Computed values

Eu₄As₂O in I4/mmm, #139 / r2SCAN+rVV10 / Eu-projected ⟨ω_ph⟩: 84 cm-1 / As-projected ⟨ω_ph⟩: 120 cm-1 / O-projected ⟨ω_ph⟩: 308 cm-1
Heusler Pd2HfAl in Fm-3m / DFT (r2SCAN) / Pd-projected ⟨ω_ph⟩: 91 cm-1 / Hf-projected ⟨ω_ph⟩: 116 cm-1 / Al-projected ⟨ω_ph⟩: 236 cm-1
Sr₃Cu₂Zn₂As₄ in P3̄m1, #164 / DFT (r2SCAN) / average phonon wavenumber: 135 cm-1 / equivalent Debye temperature for the first phonon frequency moment: 259 K / largest frequency gap in the phonon band structure: 0 cm-1 / zero-point energy: 25.1 meV atom⁻¹ / constant-volume specific heat capacity at 298 K: 0.322 kJ/(kg K)
Lu2CdS4 in Fd-3m / DFT (r2SCAN) / Lu-projected ⟨ω_ph⟩: 103 cm-1 / Cd-projected ⟨ω_ph⟩: 101 cm-1 / S-projected ⟨ω_ph⟩: 243 cm-1
BiAl2Te4 in P4/nnc / r2SCAN+rVV10 / Bi-projected ⟨ω_ph⟩: 69 cm-1 / Al-projected ⟨ω_ph⟩: 275 cm-1 / Te-projected ⟨ω_ph⟩: 99 cm-1
trigonal potassium hexafluorogermanate / DFT (r2SCAN) / K-projected ⟨ω_ph⟩: 121 cm-1 / Ge-projected ⟨ω_ph⟩: 311 cm-1 / F-projected ⟨ω_ph⟩: 315 cm-1
manganese metagermanate in C2/c, #15 / r2SCAN+U / Mn-projected ⟨ω_ph⟩: 186 cm-1 / Ge-projected ⟨ω_ph⟩: 293 cm-1 / O-projected ⟨ω_ph⟩: 457 cm-1
K2MgH4 in I4/mmm / DFT (r2SCAN) / K-projected ⟨ω_ph⟩: 123 cm-1 / Mg-projected ⟨ω_ph⟩: 242 cm-1 / H-projected ⟨ω_ph⟩: 813 cm-1